{"compound": "reaction NbO(OH)(g) → Nb(OH)(g) + O(g)", "method": "r²SCAN-D4//ωB97X-D3(BJ)", "remark": "not checked against measurements", "bond dissociation energy at 0 K [eV]": 7.52}
{"compound": "isolated Al2O3(001) slab of 6 cation layers built from the θ phase (C2/m)", "system": "indexed on a 11.8 × 2.9 × 5.6 Å cell, 2×1 cell, with 1 × (3 O replaced by 2 N) on each face per 34 Å² cell", "method": "r²SCAN+rVV10", "remark": "not checked against measurements", "σ_surf along the 5.81 Å cell vector (tension-positive convention) [N/m]": -4.67, "surface stress ⊥ 5.81 Å cell edge (+ tensile, − compressive) [N/m]": 7.43, "magnitude of the shear component of the surface stress along the 5.81 Å axis [N/m]": 0.17}
{"compound": "beta-silicon nitride", "space_group": "P63/m", "system": "Ti at an interstitial site (Ti_i), charge 0, spin 1, about Ci symmetry, nucleus: Ti with 6 N at 2.44 to 2.46 Å and 6 Si at 2.71 to 2.81 Å, part of the defect and with the most spin", "method": "DD-PBE0 on HSE06 geometries", "remark": "transition-metal guests' couplings missed their lab check; this charge is never the stable one; much of the isotropic part may be the PAW potential's error; the orbital term is left out, and may be large", "⁴⁷Ti isotropic hyperfine coupling constant [MHz]": -12.5}
{"compound": "gaseous ScCl2(SMe)⁺", "system": "doublet, cation of: dichloro(methanethiolato)scandium", "method": "ωB97X-D3(BJ)", "E_ZPE [eV]": 1.113, "lowest harmonic vibrational wavenumber [cm⁻¹]": 35, "highest harmonic frequency ω_max [cm⁻¹]": 3200}